Simulation summary

We ran r2SCAN+U on CuPdO2 (Pmmm) and found that its E_form is -0.71 eV atom⁻¹.
When TiFe6Co (I4/mmm) is calculated with r2SCAN, the modulus of rigidity is 81 GPa and the E-modulus is 210 GPa.